Calculations on CuZnInSe3 [Cm] with DFT (PBEsol) yield a theoretical density of 5.644 g/cm3, an avg. NN distance r$_{NN}$ of 2.430 Å, an a-axis length of 13.44 Å, a b lattice parameter of 4.066 Å, a unit-cell parameter c of 5.715 Å and a conventional unit-cell parameter β of 115.1 °.

Calculations on Pd$_2$PtSn$_4$ [No. 12] with DFT (r2SCAN) yield a theoretical density of 9.811 g/cm3, an avg. NN distance r$_{NN}$ of 2.701 Å, an a-axis length of 13.18 Å, a b lattice parameter of 3.814 Å, a unit-cell parameter c of 6.706 Å and a conventional unit-cell parameter β of 117.5 °.

Calculations on CdCuHf [No. 189] with DFT (r2SCAN) yield a theoretical density of 11.16 g/cm3, an avg. NN distance r$_{NN}$ of 2.682 Å, an a-axis length of 7.184 Å, a unit-cell parameter c of 3.538 Å and a mean distance d$_{avg}$ of the 12 nearest atoms from the Cd site of 2.957 Å.

With DFT (PBEsol), we obtain for AsCuEu [No. 109] a theoretical density of 8.002 g/cm3, an avg. NN distance r$_{NN}$ of 2.628 Å, an a-axis length of 4.107 Å, a unit-cell parameter c of 14.29 Å and a mean distance d$_{avg}$ of the 12 nearest atoms from the Eu site of 3.141 Å.